Simulation summary

Formula & Case & Functional & Remark & Result \\
\hline
the reaction BC* → B* + C* on Al/Sc-terminated Al3Sc(111) & - & harmonic transition-state theory on rev-vdW-DF2 & this method missed its lab check on barriers & log10 of the forward rate constant in s⁻¹ (200 °C) 2.4; log10 of the forward rate constant in s⁻¹ (300 °C) 4.2; log10 of the forward rate constant in s⁻¹ (400 °C) 5.5 \\
gas-phase dissociative electron attachment e⁻ + nOctSH → CH3CH2CH2CH2CH2CH2CH2CH2⁻ + SH & parent molecule: 1-octanethiol & r2SCAN-D4//ωB97X-D3(BJ) & not checked against measurements & thermochemical threshold energy at 0 K 3.05 eV \\